ordered CdS₀.₈Se₀.₂ in Imm2, No. 44 by LDA → electron effective mass m* 0.07 m0
hexagonal Mg₂Ni by LDA → DOS within ~0.4 eV of EF 0.490 states/eV per atom
CuAu-ordered GaP₀.₅As₀.₅ by HSE → calculated smallest direct gap 1.999 eV; vs lab value: GaP0.5As0.5 (alloy, F-43m): smallest direct gap = 2.04 eV (polycrystal, 1e+17 carriers per cm³, 300 K, electroreflectance)
MnFe5Co in Cm by GGA-PBE → minimum first-shell coordination distance d_min of Co 2.443 Å, longest center-to-vertex distance in the Co coordination polyhedron 2.459 Å
WReS₄ in Cm, No. 8, (100) biaxial strain, ε = +1.5% by PBE+D3(BJ) → calculated electronic band gap 0.00 eV
CoAl₃ in P4/mmm, No. 123 by PET-OMat-S (machine-learned potential) → ΔHf -0.27 eV atom⁻¹; vs lab value: CoAl3 (phase not stated): formation enthalpy = -36.4 kcal/mol (298 K)
L12 AuCu₃ by r²SCAN (remark: doubtful) → mean Fermi speed 8.821 10⁵ m/s
Ta2O5 in Cmmm by GGA-PBE → lowest optical-branch frequency at the BZ center (negative for an imaginary mode) -27.47 cm-1, ⟨ε∞⟩ 5.435, static refractive index n(0) averaged over directions 2.331; vs lab value: Ta2O5 (phase not stated): electronic permittivity = 4.84 (from refractive index squared), refractive index = 2.24 (single crystal, at 514.5 nm)